Simulation summary

harmonic transition-state theory on r²SCAN+rVV10//rev-vdW-DF2 run on reaction CH2* + O* → CH* + OH* on the Ru(10-11) surface (remark: the same calculation in rev-vdW-DF2 missed its lab check on barriers) finished: common logarithm of the rate constant of the forward reaction in s⁻¹ per site, at 200 °C and unit coverages = 2.2, common logarithm of the rate constant of the forward reaction in s⁻¹ per site, at 300 °C and unit coverages = 4.2, common logarithm of the rate constant of the forward reaction in s⁻¹ per site, at 400 °C and unit coverages = 5.5, log10 of the reverse reaction rate per site in s⁻¹ at unit coverages and 300 °C = 0.7
harmonic transition-state theory on RPBE//rev-vdW-DF2 run on the reaction Mo((CH3)3CN)* + O* → Mo(CH3C(CH2)(CH3)N)* + OH* on Mo(321) finished: common logarithm of the rate constant of the forward reaction in s⁻¹ per site, at 200 °C and unit coverages = -7.3, common logarithm of the rate constant of the forward reaction in s⁻¹ per site, at 300 °C and unit coverages = -3.9, common logarithm of the rate constant of the forward reaction in s⁻¹ per site, at 400 °C and unit coverages = -1.5, log10 of the reverse reaction rate per site in s⁻¹ at unit coverages and 300 °C = 3.2